Simulation summary

RPBE on r2SCAN geometries gives Ru hopping between interstitial positions in Hf (space group P6_3/mmc, hexagonal) (remark: the same calculation in r2SCAN missed its lab check; a lower path may be missing) a highest saddle-point energy relative to the substitutional solute of 1.76 eV.
optB86b-vdW on r2SCAN geometries predicts that Ni hopping between interstitial positions in Ta (space group Im-3m, cubic) (remark: the same calculation in r2SCAN missed its lab check) has a highest saddle-point energy relative to the substitutional solute of 2.61 eV.
DFT (r2SCAN) predicts that Ru migration by the interstitial mechanism in W (space group Pm-3n) (remark: this method missed its lab check) has a highest saddle-point energy relative to the substitutional solute of 7.57 eV.
RPBE on r2SCAN geometries gives Co hopping between interstitial positions in Ti (space group P6_3/mmc, hexagonal) (remark: the same calculation in r2SCAN missed its lab check; a lower path may be missing) a highest saddle-point energy relative to the substitutional solute of 0.83 eV.